Computed values

Crystal; Symmetry; Case; Functional; Longest C–neighbour distance in the first coordination sphere [Å]; (001) out-of-plane strain [%]
HfTi₃C₂N₂; Pmmm; biaxially strained by -0.5% in the (001) plane; DFT (r2SCAN); 2.232; 0.276